Calculated properties

Within r²SCAN+rVV10, a lone W atom adsorbed on Cu(111) with both in-plane lattice constants expanded by 1.5% is found to have a nearest-neighbor Cu distance at the lowest-energy site of 2.49 Å, an elevation above the unadsorbed surface's outermost atom at the energetically lowest site of 1.94 Å, a net Bader charge at the lowest-energy adsorption site of 0.26 e and a magnitude of the Hirshfeld atomic spin population N↑ − N↓ of the adatom at the minimum-energy site of 3.75 μB.